Calculated properties

formula  symmetry  case  functional  remark  result
amorphous In-Zn oxide (In:Zn = 5:1)  -  In atom (bonded to 6 O; 3.60 Å from the defect) at an O vacancy (charge +2; the missing O was bonded to 3 In; nearest metals In at 2.3 Å, In at 2.5 Å, In at 3.2 Å, In at 3.6 Å and In at 3.7 Å)  LAK on r2SCAN geometries  such values missed their lab check, which had only other elements; a learned potential made the glass; includes a lasting rearrangement of the glass  indium-115 quadrupolar coupling C_Q 137 MHz
Si2N2O  Cmc21  sinoite structure, axes c < b < a, in shear on (001) along [010], other stresses relaxed  DFT (r2SCAN)  -  d(Si–N) of the most stretched bond at shear strain γ = 17.5% 1.780 Å; d(Si–N) of the most stretched bond at shear strain γ = 21% 1.792 Å; d(Si–N) of the most stretched bond at shear strain γ = 22.8% 1.798 Å; d(Si–N) of the most stretched bond at shear strain γ = 23.2% 1.799 Å; d(Si–N) of the most stretched bond at shear strain γ = 23.6% 1.800 Å; d(Si–N) of the most stretched bond at shear strain γ = 24.1% 1.802 Å
the transition state in the aqueous cleavage of the Si-C bond of Si(OH)3-CH3 (a cluster model of a low-k organosilicate) by water  -  2 further explicit waters, in pure water, direct path with no adduct; at this point: Si-O forms, Si-C breaks and 3 H transfers  B3LYP-D4/C-PCM  -  Si(central)–C(leaving) bond length 2.072 Å; absolute value of the imaginary frequency 1313 1/cm; Si···O distance for the bond being formed 1.762 Å; angle of the bond being formed to the leaving-group bond 88 °
bixbyite indium oxide  -  substitutional Rh impurity at the In site, on the In site with 6 O neighbours at a mean 2.18 Å, net spin 2 μB at charge +2 and 1 μB at charge +1  DD-r2SCAN  the carrier changes its orbital on the way; the host also self-traps holes; such barriers missed their lab check, and real ones can be far lower  hole capture barrier from Marcus theory (initial charge state +1) 0.00 eV